## YNi2Sb (P63/mmc)
r²SCAN results
lattice constant a: 4.268 Å
lattice constant c: 8.870 Å
density: 7.787 g/cm³
mean distance to the nearest neighbour: 2.646 Å
mean distance from Y to its 14 nearest neighbours: 3.076 Å

## B1 Se1, 2D sheet, 180°-twisted bilayer with Se in the hollow position
HSE06+D3 results
lattice constant a: 3.219 Å
mean distance to the nearest neighbour: 1.894 Å
height between the outermost atoms: 10.95 Å

## Pt4 W1 (I4/m, no. 87)
r²SCAN results
lattice constant a: 6.253 Å
lattice constant c: 3.906 Å
density: 20.96 g/cm³
mean distance to the nearest neighbour: 2.743 Å
mean distance from Pt to its 12 nearest neighbours: 2.789 Å

## Ga2SnBi2 (I4/mmm)
GGA-PBEsol results
lattice constant a: 3.813 Å
lattice constant c: 17.56 Å
density: 8.797 g/cm³
mean distance to the nearest neighbour: 3.006 Å
mean distance from Ga to its 4 nearest neighbours: 2.696 Å

## D022 TiAl3 (I4/mmm)
r²SCAN results
lattice constant a: 3.824 Å
lattice constant c: 8.551 Å
density: 3.422 g/cm³
mean distance to the nearest neighbour: 2.704 Å
mean distance from Ti to its 12 nearest neighbours: 2.813 Å
experimental value: a = 3.85, c = 8.6 Å (TiAl3 type (DO22)), density 3.4 g/cm³

## CdI2-type HfSe2
rev-vdW-DF2 results
lattice constant a: 3.734 Å
lattice constant c: 6.171 Å
density: 7.497 g/cm³
mean distance to the nearest neighbour: 2.674 Å
mean distance from Hf to its 6 nearest neighbours: 2.674 Å
experimental value: a = 3.748, c = 6.159 Å (octahedral coordination), density 7.46 g/cm³

## Au2 In2 Sb1 (P-3m1, no. 164)
r²SCAN results
lattice constant a: 4.463 Å
lattice constant c: 6.995 Å
density: 10.26 g/cm³
mean distance to the nearest neighbour: 2.813 Å
mean distance from Sb to its 6 nearest neighbours: 2.979 Å

## Be1 Mg2 S1 Se2 (Imm2, no. 44)
HSE results
lattice constant a: 3.866 Å
lattice constant b: 3.915 Å
lattice constant c: 17.24 Å
density: 3.152 g/cm³
mean distance to the nearest neighbour: 2.371 Å
mean distance from Mg to its 4 nearest neighbours: 2.510 Å

## Al1 B2 Ni2 (Cmmm, no. 65)
r²SCAN results
lattice constant a: 2.957 Å
lattice constant b: 10.96 Å
lattice constant c: 2.816 Å
density: 6.038 g/cm³
mean distance to the nearest neighbour: 2.013 Å
mean distance from Ni to its 6 nearest neighbours: 2.166 Å

## In1 Mg2 Rh3 (P4/mmm, no. 123)
r²SCAN results
lattice constant a: 3.138 Å
lattice constant c: 9.343 Å
density: 8.522 g/cm³
mean distance to the nearest neighbour: 2.703 Å
mean distance from Rh to its 8 nearest neighbours: 2.711 Å

## ordered AgBr0.5I0.5, 2D sheet
r2SCAN+D3(BJ) results
lattice constant a: 4.379 Å
mean distance to the nearest neighbour: 2.777 Å
height between the outermost atoms: 4.068 Å

## TaTeSe3 (Ama2)
GGA-PBEsol results
lattice constant a: 6.447 Å
lattice constant b: 8.445 Å
lattice constant c: 8.720 Å
density: 7.631 g/cm³
mean distance to the nearest neighbour: 2.659 Å
mean distance from Se to its 3 nearest neighbours: 2.663 Å